First-principles data

At the PBE0-D3(BJ)//ωB97X-D3(BJ) level, the electron-induced cleavage of a free Si(NH2)2 molecule into neutral Si(NH2), the NH2⁺ fragment ion and 2 outgoing electrons (remark: not checked against measurements) shows a thermochemical threshold energy at 0 K of 15.23 eV.